Simulation summary

| Formula | Symmetry | System | Method | Result |
|---|---|---|---|---|
| C5H4N2S2 | #11 | - | r2SCAN+D3(BJ) | volume 11.8 Å³ per atom |
| Ir4In3Sn3 | #10 | - | r²SCAN | density of states within about 0.2 eV of the Fermi level 0.338 states/eV per atom; shear modulus (Hill average) 55.73 GPa; Young's modulus (Hill average) 148.9 GPa; Poisson's ratio (Hill average) 0.336; longitudinal speed of sound in a polycrystal 4.242 km/s; transverse speed of sound in a polycrystal 2.109 km/s |
| Ti2Ru3IrCo2 | #25 | - | PBEsol | density of states within about 0.2 eV of the Fermi level 1.221 states/eV per atom; spin polarisation near the Fermi level -3.37 %; largest spin moment on one atom 0.145 μB |
| indium beta-alumina (InAl11O17) | - | -1% equibiaxial strain in (10-10) | PBEsol | lowest optical phonon at the zone centre (negative if imaginary) 36.67 cm⁻¹; mean electronic relative permittivity 3.272; long-wavelength refractive index (mean over directions) 1.809 |